Simulation summary

Compound & Space group & Functional & Result \\
\hline
NaSbP2S6 & P21, #4 & r²SCAN & 5s-projected electron count per Sb site in the occupied bands 1.9; DOS-weighted average of E − E_VBM over occupied Sb 5s states -7.84 eV; 5p-projected electron count per Sb site in the occupied bands 2.3; 3p-projected electron count per P site in the occupied bands 2.9; 3p-projected electron count per S site in the occupied bands 4.6; DOS-weighted average of E − E_VBM over occupied S 3p states -2.16 eV \\
LuYO3 & P63/mmc & r²SCAN & average atomic basin volume of lutetium from Bader analysis 12.9 Å³; average atomic basin volume of yttrium from Bader analysis 12.9 Å³; average atomic basin volume of oxygen from Bader analysis 15.8 Å³ \\